HISS gives a near-interface N dangling bond back-bonded to two Si for Si3N4 on polar GaN faces (3.3 Å into the amorphous Si3N4 from interface 1, the Ga face, (0001), of GaN against Si3N4, total charge +1, reaction: N-H + H on an anion → bare N + H2) (remark: one path at one site in one model; not checked against measurements) an initial state energy (E_IS) with respect to the isolated neutral DB, gaseous H2 and a hole at the GaN valence band edge of -4.92 eV.